Calculated properties

formula & symmetry & method & formation energy from the elements [eV/atom] \\
\hline
triclinic LiZnPTe$_{3}$Se & P1 & PET-OMAD-S (machine-learned potential) & -0.26 \\
tetragonal TaPO$_{5}$ & P4/nmm & LAK & -2.91 \\